First-principles data

| Crystal | Symmetry | System | Theory | Result |
|---|---|---|---|---|
| IrPd3As8 | R-3 | Sb substituting for As (next to 1 As and 3 Pd), 1 in 16 | PBEsol | substitution energy E_sub 0.19 eV |
| B6N5P | Pmm2 | neutral P vacancy, 48-atom cell, from the pure elements | PET-OMat-S (machine-learned potential) | formation enthalpy -0.24 eV |
| Ga3Al3P5As | P2 | neutral Ga-on-P antisite (site 1 of 3), 24-atom cell | HSE06 | theoretical largest gap near E_F 0.533 eV; theoretical energy separation between the highest filled and lowest empty states 0.000 eV |
| Cu2TiGe | No. 123 | - | HSE06 | DOS near E_F (about ±0.4 eV) 0.378 states/eV per atom |